Relaxed structures from a DFT study of SiF4 adsorbed on Si-terminated HfSi(210) (axes b < c < a)

They can include metastable forms and reference structures, such as a clean host or a free molecule. Learned potentials proposed many of the starting structures, and made any amorphous part.

A slab (F4Hf24Si25), relaxed in rev-vdW-DF2 with the first 20 atoms held:
53
Lattice="11.48 0 0 -4.7718 9.3161 0 0 0 25" pbc="T T F"
Si 0.788 1.233 6
Si 4.815 4.577 6
Si -1.598 5.891 6
Si 2.429 9.235 6
Hf 9.566 1.217 6.156
Hf 3.223 2.393 6.156
Hf 7.18 5.875 6.156
Hf 0.837 7.051 6.156
Hf 6.514 2.595 6.669
Hf 0.172 3.771 6.669
Hf 4.129 7.253 6.669
Hf -2.214 8.428 6.669
Si 4.923 0.411 6.825
Si 8.95 3.754 6.825
Si 2.537 5.069 6.825
Si 6.564 8.412 6.825
Si 2.329 3.303 8.543
Si 7.395 4.618 8.543
Si -0.057 7.961 8.543
Si 5.009 9.276 8.543
Hf 0.737 1.108 8.761
Hf 4.685 4.614 8.758
Hf -1.648 5.767 8.762
Hf 2.299 9.275 8.752
Hf 4.03 1.339 9.24
Hf 9.174 2.483 9.249
Hf 1.643 5.999 9.242
Hf 6.791 7.143 9.251
Si 6.448 2.528 9.37
Si 0.077 3.759 9.351
Si 4.065 7.19 9.357
Si -2.309 8.416 9.35
Hf 2.237 3.338 11.181
Hf 7.363 4.534 11.188
Hf -0.152 7.995 11.18
Hf 4.982 9.19 11.189
Si 2.558 7.984 11.338
Si -0.147 2.079 11.353
Si 4.947 3.321 11.363
Si -2.538 6.734 11.359
Hf 1.586 0.086 11.626
Hf -0.792 4.751 11.627
Hf 4.354 5.903 11.623
Hf 6.74 1.244 11.675
Si 3.973 1.192 12.048
Si 9.047 2.561 12.043
Si 1.607 5.854 12.061
Si 6.649 7.203 12.065
F 6.836 0.971 14.167
F 4.339 9.149 14.724
Si 8.001 0.809 15.255
F 8.588 2.219 15.609
F 7.326 0.187 16.529

A slab (F4Hf24Si25), relaxed in rev-vdW-DF2 with the first 20 atoms held:
53
Lattice="11.48 0 0 -4.7718 9.3161 0 0 0 25" pbc="T T F"
Si 0.788 1.233 6
Si 4.815 4.577 6
Si -1.598 5.891 6
Si 2.429 9.235 6
Hf 9.566 1.217 6.156
Hf 3.223 2.393 6.156
Hf 7.18 5.875 6.156
Hf 0.837 7.051 6.156
Hf 6.514 2.595 6.669
Hf 0.172 3.771 6.669
Hf 4.129 7.253 6.669
Hf -2.214 8.428 6.669
Si 4.923 0.411 6.825
Si 8.95 3.754 6.825
Si 2.537 5.069 6.825
Si 6.564 8.412 6.825
Si 2.329 3.303 8.543
Si 7.395 4.618 8.543
Si -0.057 7.961 8.543
Si 5.009 9.276 8.543
Hf 0.738 1.109 8.767
Hf 4.685 4.613 8.754
Hf -1.646 5.765 8.763
Hf 2.3 9.271 8.751
Hf 4.029 1.338 9.242
Hf 9.179 2.486 9.249
Hf 1.641 5.995 9.241
Hf 6.794 7.142 9.252
Si 6.451 2.527 9.354
Si 0.077 3.758 9.367
Si 4.066 7.185 9.353
Si -2.305 8.416 9.352
Hf 2.238 3.332 11.185
Hf 7.366 4.524 11.187
Hf -0.146 7.99 11.18
Hf 4.983 9.185 11.186
Si -2.536 6.727 11.339
Si 2.565 7.979 11.348
Si -0.15 2.075 11.366
Si 4.946 3.32 11.358
Hf 1.592 0.084 11.631
Hf 6.734 1.239 11.619
Hf 4.357 5.9 11.62
Hf -0.794 4.747 11.682
Si 9.028 2.525 12.046
Si 3.991 1.187 12.062
Si 1.62 5.853 12.05
Si 6.652 7.202 12.062
F -1.076 4.977 14.168
F 7.922 4.898 14.922
F -2.212 7.108 15.076
Si -2.158 5.545 15.202
F -1.662 5.142 16.636

A slab (F4Hf24Si25), relaxed in rev-vdW-DF2 with the first 20 atoms held:
53
Lattice="11.48 0 0 -4.7718 9.3161 0 0 0 25" pbc="T T F"
Si 0.788 1.233 6
Si 4.815 4.577 6
Si -1.598 5.891 6
Si 2.429 9.235 6
Hf 9.566 1.217 6.156
Hf 3.223 2.393 6.156
Hf 7.18 5.875 6.156
Hf 0.837 7.051 6.156
Hf 6.514 2.595 6.669
Hf 0.172 3.771 6.669
Hf 4.129 7.253 6.669
Hf -2.214 8.428 6.669
Si 4.923 0.411 6.825
Si 8.95 3.754 6.825
Si 2.537 5.069 6.825
Si 6.564 8.412 6.825
Si 2.329 3.303 8.543
Si 7.395 4.618 8.543
Si -0.057 7.961 8.543
Si 5.009 9.276 8.543
Hf 0.737 1.109 8.763
Hf 4.685 4.616 8.754
Hf -1.649 5.767 8.76
Hf 2.299 9.271 8.759
Hf 4.029 1.341 9.241
Hf 1.644 5.997 9.24
Hf 9.177 2.486 9.252
Si 0.077 3.758 9.35
Hf 6.788 7.143 9.251
Si 6.452 2.53 9.356
Si 4.064 7.186 9.371
Si -2.309 8.417 9.35
Hf 2.232 3.336 11.181
Hf 7.367 4.532 11.186
Hf -0.15 7.994 11.18
Hf 4.979 9.189 11.19
Si 4.942 3.326 11.336
Si -0.153 2.075 11.36
Si -2.536 6.736 11.351
Si 2.561 7.98 11.363
Hf 1.59 0.09 11.626
Hf 6.738 1.246 11.625
Hf -0.803 4.743 11.625
Hf 4.356 5.9 11.677
Si 1.583 5.852 12.043
Si 3.991 1.192 12.056
Si 9.033 2.546 12.066
Si 6.661 7.212 12.055
F 4.366 5.542 14.167
F 2.864 3.561 14.909
F 5.445 3.375 15.057
Si 4.204 4.324 15.192
F 4.165 4.95 16.631

A slab (F4Hf24Si25), relaxed in rev-vdW-DF2 with the first 20 atoms held:
53
Lattice="11.48 0 0 -4.7718 9.3161 0 0 0 25" pbc="T T F"
Si 0.788 1.233 6
Si 4.815 4.577 6
Si -1.598 5.891 6
Si 2.429 9.235 6
Hf 9.566 1.217 6.156
Hf 3.223 2.393 6.156
Hf 7.18 5.875 6.156
Hf 0.837 7.051 6.156
Hf 6.514 2.595 6.669
Hf 0.172 3.771 6.669
Hf 4.129 7.253 6.669
Hf -2.214 8.428 6.669
Si 4.923 0.411 6.825
Si 8.95 3.754 6.825
Si 2.537 5.069 6.825
Si 6.564 8.412 6.825
Si 2.329 3.303 8.543
Si 7.395 4.618 8.543
Si -0.057 7.961 8.543
Si 5.009 9.276 8.543
Hf 0.737 1.108 8.761
Hf 4.685 4.615 8.758
Hf -1.648 5.767 8.762
Hf 2.299 9.275 8.752
Hf 4.03 1.339 9.24
Hf 9.174 2.483 9.249
Hf 1.643 5.999 9.242
Hf 6.791 7.143 9.251
Si 6.448 2.528 9.37
Si 0.077 3.759 9.351
Si 4.065 7.19 9.357
Si -2.309 8.416 9.35
Hf 2.237 3.338 11.181
Hf 7.363 4.534 11.188
Hf -0.152 7.995 11.18
Hf 4.983 9.189 11.189
Si 2.558 7.984 11.338
Si -0.146 2.079 11.353
Si 4.947 3.321 11.363
Si -2.538 6.734 11.359
Hf 1.586 0.086 11.626
Hf -0.792 4.751 11.627
Hf 4.354 5.903 11.623
Hf 6.74 1.243 11.675
Si 3.973 1.192 12.048
Si 9.047 2.561 12.043
Si 1.607 5.854 12.061
Si 6.649 7.203 12.065
F 6.836 0.965 14.164
F 4.356 9.179 14.733
Si 7.997 0.818 15.258
F 8.556 2.238 15.62
F 7.325 0.178 16.525

A slab (F4Hf24Si25), relaxed in rev-vdW-DF2 with the first 20 atoms held:
53
Lattice="11.48 0 0 -4.7718 9.3161 0 0 0 25" pbc="T T F"
Si 0.788 1.233 6
Si 4.815 4.577 6
Si -1.598 5.891 6
Si 2.429 9.235 6
Hf 9.566 1.217 6.156
Hf 3.223 2.393 6.156
Hf 7.18 5.875 6.156
Hf 0.837 7.051 6.156
Hf 6.514 2.595 6.669
Hf 0.172 3.771 6.669
Hf 4.129 7.253 6.669
Hf -2.214 8.428 6.669
Si 4.923 0.411 6.825
Si 8.95 3.754 6.825
Si 2.537 5.069 6.825
Si 6.564 8.412 6.825
Si 2.329 3.303 8.543
Si 7.395 4.618 8.543
Si -0.057 7.961 8.543
Si 5.009 9.276 8.543
Hf 0.737 1.109 8.762
Hf 4.685 4.616 8.752
Hf -1.648 5.767 8.76
Hf 2.299 9.272 8.759
Hf 4.028 1.341 9.241
Hf 1.646 5.997 9.239
Hf 6.788 7.143 9.25
Hf 9.177 2.486 9.252
Si 0.077 3.758 9.35
Si 6.451 2.531 9.356
Si 4.064 7.186 9.371
Si -2.309 8.417 9.35
Hf 2.231 3.334 11.181
Hf 7.366 4.532 11.187
Hf -0.151 7.997 11.18
Hf 4.979 9.189 11.19
Si 4.942 3.325 11.339
Si -0.154 2.075 11.36
Si -2.536 6.737 11.351
Si 2.561 7.981 11.361
Hf 1.59 0.09 11.627
Hf 6.737 1.245 11.624
Hf -0.806 4.742 11.624
Hf 4.356 5.902 11.678
Si 1.58 5.853 12.036
Si 3.99 1.194 12.059
Si 9.031 2.546 12.068
Si 6.661 7.213 12.054
F 4.322 5.607 14.16
F 2.677 3.699 14.833
Si 3.302 5.07 15.274
F 2.204 6.156 15.542
F 4.156 4.854 16.575
